DFT results

Crystal; Space group; Case; Theory; Result
pabstite (BaSnSi₃O₉); -; -; r²SCAN; "r2SCAN phonon thermal conductivity in the a direction at 300 K from Boltzmann transport theory 2.87 W/(m·K); lattice thermal conductivity along the b axis at 300 K (BTE, r2SCAN) 2.87 W/(m·K); κL along c at 300 K (r2SCAN-BTE) 4.48 W/(m·K); thermal-conductivity-weighted median phonon mean free path at 300 K from r2SCAN BTE calculations 32.9 nm; isotropic average of the lattice thermal conductivity tensor at 300 K without isotopic disorder (phonon Boltzmann equation, r2SCAN meta-GGA) 3.45 W/(m·K); proportion of heat-carrying phonon scattering due to four-phonon interactions in an r2SCAN BTE calculation at 300 K 8.0 %"
lanthanum nickel germanide (LaNi₅Ge₂); Immm, orthorhombic; (110) face, ISPIN = 1; r²SCAN; surface energy 1.30 J/m^2